Computed values

Calculations on a (11-20)-oriented AgMgCl3 surface (space group R-3, rhombohedral) (slab thickness = 13.0 Å) with hybrid DFT (HSE06) yield a conduction band minimum below the vacuum level of 3.54 eV.

With DFT (PBEsol), we obtain for a (0 0 1)-oriented CsHS2O7 surface (space group P-1, triclinic) (slab thickness = 8.6 Å) a conduction band minimum below the vacuum level of 1.70 eV.

Calculations on the (100) surface of CsAc2F7 (space group Cmmm) (11.6 Å film) with hybrid DFT (HSE06) yield a conduction band minimum below the vacuum level of 1.31 eV.

With rev-vdW-DF2, we obtain for a two-dimensional structure of WSSe (space group Pnma, orthorhombic) (thickness of 3 layers) a conduction band minimum below the vacuum level of 3.91 eV.

Calculations on a (11-20)-oriented RbCsO surface (space group R3m, rhombohedral) (slab thickness = 6.2 Å) with DFT (PBEsol) yield a conduction band minimum below the vacuum level of 1.67 eV.

With DFT (PBEsol), we obtain for the (100) surface of NiSeO3 (space group Pnma) (5.8 Å film) (remark: not the ground state) a conduction band minimum below the vacuum level of 6.03 eV.

Calculations on the (100) surface of Pb5SSe2Te2 (space group Immm) (8.8 Å film) with DFT (PBEsol) yield a conduction band minimum below the vacuum level of 3.92 eV.

With DFT (LDA), we obtain for a (0 1 0)-oriented Sc3NO3 surface (space group P2_1/m, monoclinic) (slab thickness = 4.7 Å) a conduction band minimum below the vacuum level of 3.11 eV.

With r2SCAN+D3(BJ), we obtain for a two-dimensional structure of CaOCl (space group C2/m, monoclinic) (layer number N = 1) a conduction band minimum below the vacuum level of 4.19 eV.

Calculations on a sheet of Hf2Zr2SnS10 (space group C2/m) (2 layers) with HSE06+D3(BJ) yield a conduction band minimum below the vacuum level of 5.40 eV.

With vdW-DF3-opt2, we obtain for a (0 0 1)-oriented InBiO3 surface (space group Pnma, orthorhombic) (slab thickness = 11.2 Å) a conduction band minimum below the vacuum level of 3.03 eV.

Calculations on a (11-20)-oriented SnCdPb2Te4 surface (space group R3m, rhombohedral) (slab thickness = 6.7 Å) with hybrid DFT (HSE06) yield a conduction band minimum below the vacuum level of 4.18 eV.

Calculations on a (0 0 1)-oriented Ti2TaO6 surface (space group P4_2/mnm, tetragonal) (slab thickness = 4.5 Å) with BLYP yield a conduction band minimum below the vacuum level of 3.13 eV.

With DFT (PBEsol), we obtain for a (11-20)-oriented Al3InAs2Sb2 surface (space group P3m1, trigonal) (slab thickness = 4.2 Å) a conduction band minimum below the vacuum level of 3.79 eV.

Calculations on a (0 1 0)-oriented B4P2AsSb surface (space group Cm, monoclinic) (slab thickness = 8.4 Å) with BEEF-vdW yield a conduction band minimum below the vacuum level of 5.02 eV.

With HSEsol+SOC, we obtain for the (11-20) surface of CdHg2Zn2S5 (space group R3m) (6.0 Å film) a conduction band minimum below the vacuum level of 4.05 eV.